Within r²SCAN+rVV10, a MgF2(110) [P42/mnm]/BaZnO2(10-10) [P3121] stack is found to have a work of separation of 1.39 J/m², a shortest distance across of 2.03 Å and an interface dipole of 1.77 eV.

a PdIn/AlSb(001) Schottky junction was studied in DFT (r2SCAN), where its interface energy equals 0.381 J/m².

Within dielectric-dependent PBE0, amorphous Hf2Y2O7/4H-SiC (remark: a learned potential made the glass) is found to have a calculated insulator gap of 6.18 eV.

a Nb5Te4(110) [I4/m]/WB2(10-12) [P63/mmc] stack was studied in r²SCAN+rVV10, where its work of separation equals 1.44 J/m², its shortest distance across equals 2.20 Å and its contact potential equals -0.748 eV.